Calculated properties

Mg1 O1 (P6<sub>3</sub>mc, hexagonal), on the lattice of ZnO by HSE03 -> theoretical band gap 5.05 eV; vs expt.: unstrained Mg1 O1 (Fm-3m): band gap = 7.77 eV